Se (No. 12)
functional: PBEsol
mean bond length between the Se site and its 6 nearest neighbours: 2.806 Å